DFT results

Crystal & Space group & Functional & Orientationally averaged effective hole mass (harmonic average) [m_0] \\
\hline
Zr2PdS6 & P-1 & DFT-PBEsol & 0.664 \\